DFT results

1. WSO<sub>6</sub> [P4/mmm]: PET-OMAD-S (machine-learned potential) lowest optical phonon at the zone centre (negative if imaginary) -710.5 cm⁻¹
2. CSi<sub>2</sub>O<sub>6</sub> [C2]: DFT-PBE bulk modulus 81 GPa
3. willemite-II Si<sub>3</sub>N<sub>4</sub>: revPBE calculated smallest direct gap 4.327 eV [expt.: Si3N4 (γ, spinel, Fd-3m): band gap 5.05 eV]
4. ZrTa<sub>5</sub>C<sub>6</sub> [P-3m1], (0001) in-plane biaxial strain of -3%: DFT-PBE density of states within about 0.4 eV of the Fermi level 0.298 states/eV per atom, energy relative to the unstrained cell 41.14 meV/atom, mean in-plane stress, positive in tension -19.71 GPa
5. Ge<sub>2</sub>ZrTiO<sub>6</sub> [I4mm]: DFT-PBEsol calculated band gap 1.50 eV
6. Co<sub>2</sub>NiSi<sub>6</sub> [I4/mmm]: DFT-PBE lattice constant a 3.799 Å, lattice constant c 16.14 Å, density 4.921 g/cm³, mean distance to the nearest neighbour 2.314 Å, shortest distance from Ni to its first shell of neighbours 2.346 Å, longest distance from Ni to its first shell of neighbours 2.346 Å
7. HfVO<sub>4</sub> [Pc]: DFT-PBEsol density 7.830 g/cm³, mean distance to the nearest neighbour 1.897 Å, lattice constant a 4.885 Å, lattice constant b 4.851 Å, lattice constant c 5.287 Å, β of the conventional cell 96.50 °
8. CdCl<sub>2</sub>, free-standing 2D crystal, in-plane uniaxial ε = +3%, ⊥ shortest lattice translation, other dimensions kept constant: DFT-PBEsol energy relative to the unstrained cell 2.619 meV/atom, uniaxial stress, positive in tension 0.866 N/m